Simulation summary

Al2 Se1 Te1 (C2) by AM05 (remark: doubtful: it includes the strain energy of another functional's geometry) → mixing enthalpy with respect to Fm-3m AlTe and Fm-3m AlSe 19.01 meV atom⁻¹